Computed values

Formula	System	Functional	Remark	Result
a-InGaZnO<sub>4</sub>	C<sub>O</sub> defect, mean of the sampled sites, Fermi energy at the valence band edge, μ<sub>C</sub> from graphite, other μ from molecular O<sub>2</sub>	r²SCAN	the same calculation in HSE06 failed its lab check; a learned potential made the glass	ΔH_f of the defect, charge state +2 2.88 eV; ΔH_f of the defect, charge state +1 4.62 eV; ΔH_f of the defect, charge state 0 6.62 eV; ΔH_f of the defect, charge state -1 8.47 eV; ΔH_f of the defect, charge state -2 10.35 eV
amorphous Hf2Si2O5N2	Ti on Hf's site, mean over sites, Fermi level at the valence band's top, against ω-Ti and hcp Hf	r²SCAN	the same calculation in HSE06 failed its lab check in oxides; a learned potential made the glass	ΔH_f of the defect, charge state +1 1.42 eV; ΔH_f of the defect, charge state 0 1.42 eV; ΔH_f of the defect, charge state -1 3.89 eV; ΔH_f of the defect, charge state -2 7.20 eV